DFT results

Within RPA@r²SCAN, Hf2Mn (space group I4/mmm) is found to have an E_f of -0.03 eV atom⁻¹. Within r²SCAN, AuMg3Zn2 (space group Amm2) is found to have an electronic DOS in a window of about ±0.4 eV centered on the Fermi energy of 0.230 states/eV per atom.